Calculated properties

compound; system; functional; remark; result
near-interfacial H_i defect in an a-HfO2/a-InGaZnO4 stack; 5.6 Å into the amorphous HfO2 from interface 2, bonded to 1 O at charge +1, bonded to 2 Hf at charge -1; HSE06; "one site in one model; one charge is only metastable; this method missed its lab check; includes rebonding"; mass-weighted distortion ΔQ (+1/-1) 15.3 amu^½ Å
Mg single atom on pristine 1T-phase PtSe2 monolayer, free-standing; -; rev-vdW-DF2 on r2SCAN+rVV10 geometries; "not checked against measurements; may not be converged; a trap on the path costs more to leave"; energy barrier for passing through the monolayer from the landing site 1.07 eV
single Cu adatom at an Co-substituted B-type step of Cu(111), with every second edge atom replaced by Co; -; transition-state theory on RPBE with PBEsol's prefactor; "the same calculation in r2SCAN+rVV10 missed its lab check on barriers; the added element's arrangement is assumed; the prefactor is assumed, and may be tenfold off; only a scale, as the barrier is under 3 kT"; k_ex,down per path (T = 400 °C) 1.7e+11 s⁻¹
4H-silicon carbide; Ni interstitial (Ni_i), 4H polytype, charge +1, spin 1/2, about Cs symmetry, nucleus: Ni with 4 C at 1.90 to 2.07 Å and 6 Si at 2.22 to 2.37 Å, part of the defect and with the most spin; DD-PBE0 on HSE06 geometries; "transition-metal guests' couplings missed their lab check; much of the isotropic part may be the PAW potential's error; the orbital term is left out, and may be large"; isotropic ⁶¹Ni hyperfine interaction 36.0 MHz
polar orthorhombic (Pca21) ZrO2 with Te on 6.25% of the cation sites; stress-free, one quasi-random Zr30Te2O64 cell; HSE06; not checked against measurements; "arithmetic mean of the Voigt and Reuss bulk moduli 196 GPa; isotropic aggregate shear modulus, (G_V + G_R)/2 103 GPa"
gas-phase transition state leading from Si(OCH3)3(CH2CH2CH3) + HOSiH2OSiH2OH to Si(OCH3)2(CH2CH2CH3)(OSiH2OSiH2OH) + CH3OH; "singlet path; second reactant: a molecular model of a pair of neighbouring silanols; surface modeled: silica"; ωB97X-D3(BJ); -; "Si-O distance (breaking bond) 1.82 Å; Si–O Mayer BO (bond being broken) 0.79; H-O distance (breaking bond) 1.28 Å; H–O Mayer BO (bond being broken) 0.34; r(Si–O) for the bond being formed 1.97 Å; Mayer bond order of the incipient Si···O bond 0.63"
gaseous SeBr; name: selenium monobromide; B2GP-PLYP-D3(BJ)//ωB97X-D3(BJ); not checked against measurements; "vertical IE 9.10 eV; adiabatic ionization energy 9.05 eV; EA_v 2.26 eV; adiabatic electron affinity (AEA) 2.39 eV; E(neutral) − E(anion) at the anion's equilibrium geometry 2.45 eV"
an O vacancy with added 2 F near the interface of amorphous Al2O3 on amorphous InGaZn4O7; 0.2 Å into the amorphous Al2O3 from interface 1; HISS; "one site in one model; the same calculation in HSE06 missed its lab check"; +2/0 trap level above the valence band edge of amorphous InGaZn4O7 1.10 eV
gaseous GaH2Me; name: dihydrido(methyl)gallium; ωB97X-D3(BJ); -; "Hirshfeld charge of the gallium atom 0.43 e; Hirshfeld partial charge of each terminal H ligand at the Ga center -0.14 e; Hirshfeld charge on the CH₃ ligand -0.16 e"
amorphous SiO2 with 4.1 OH per nm²; "reaction O-H* + Ru(EtCp)2 → O-Ru(EtCp)* + EtCpH (Ru(EtCp)2 = bis(ethylcyclopentadienyl)ruthenium) at a full inhibitor layer of butyl(dimethylamino)dimethylsilane (bound by SiMe2(nBu)(NMe2) + H* → SiC6H15* + C2H7N; 2.1 per nm²), less one molecule per cell,, 1.45 nm² cell"; ωB97M-V//r2SCAN+rVV10; "not checked against measurements; one patch of a glass that a learned potential made; the separated products may be too high; the slab has a lower form"; energy of the separated products relative to the separated reactants 1.89 eV
wurtzite AlN with Ga on 16.7% of the cation sites and Lu on 16.7% of the cation sites; stress-free, one quasi-random Al32Ga8Lu8N48 cell; HSE06; this method missed its lab check; computed band gap E_g (counting any defect levels) 4.4 eV
the gas-phase reaction AsH2Me → AsH + CH4; -; CCSD(T)//PBE0-D3(BJ); "not checked against measurements; the products need a change of spin"; H_TS − H_reactants at 298 K, single step 206.1 kJ/mol
wurtzite AlN co-doped with Sr (4.17% of cation sites) and Si (4.17% of cation sites); stress-free, one quasi-random Al44Sr2Si2N48 cell; PBEsol; -; piezoelectrically stiffened longitudinal sound velocity along the c axis 10.32 km s⁻¹
Ti(OH) + F⁺ + 2e⁻ channel in the electron ionization of gas-phase TiF(OH); -; B2GP-PLYP-D3(BJ)//ωB97X-D3(BJ); "not checked against measurements; a ground state's spin is unsure"; thermochemical threshold at 0 K 24.03 eV
AlN(0001) with three NH2 and one NH3 per four surface Al atoms; reaction Ru(dmbd)(CO)3 → Ru(dmbd)(CO)2* + CO (Ru(dmbd)(CO)3 = tricarbonyl(2,3-dimethylbutadiene)ruthenium), 1.00 nm² cell; ωB97M-V//r2SCAN+rVV10; "r2SCAN+rVV10 missed its lab check on barriers; a lower path may exist; the polar slab has an unscreened field; the saddle may be that of another motion"; "activation energy from the adsorbed state 1.71 eV; E_TS − E(separated reactants) 1.00 eV"
amorphous Si3N4 with surface densities of 4.3 NH2 and 4.3 NH per nm²; "reaction [C7H5O2]* + MoCl5 → Cl* + [C7H5O2]MoCl4 at a full inhibitor layer of benzoic acid (bound by PhCOOH + NH2* → C7H5O2* + NH3; 4.3 per nm²), less one molecule per cell,, 1.16 nm² cell, gas at 10 Pa"; transition-state theory on rev-vdW-DF2//r2SCAN+rVV10; "not checked against measurements; its edge-sharing tetrahedra may be unusually reactive; one patch of a glass that a learned potential made; the slab has a lower form; with estimated vibrations"; "common logarithm of the net per-site reaction rate in s⁻¹ at 250 °C, competition from other reactions ignored -17.5; common logarithm of the net per-site reaction rate in s⁻¹ at 400 °C, competition from other reactions ignored -14.1; common logarithm of the net per-site reaction rate in s⁻¹ at 550 °C, competition from other reactions ignored -11.8"